DFT results

When the (001) face of Ag4Au4In (C2/m) (sites: 1) is calculated with RPA, on RPBE's structures, the adsorption energy of OH in the RPA is 0.43 eV.

When the (001) surface of Au2GaGe3As (Fmm2) is calculated with RPA, on RPBE's structures, the adsorption energy of OH in the RPA is 1.12 eV.

We ran RPA, on RPBE's structures on the (001) face of NiAuZn (P4mm) (sites: 1) (remark: relaxed again to a volume 8% larger than its try's) and found that its adsorption energy of OH in the RPA is 1.00 eV.

When the (01-11) face of PdRhTe2 (P-3m1) (sites: 1) is calculated with RPA, on RPBE's structures, the adsorption energy of OH in the RPA is 0.99 eV.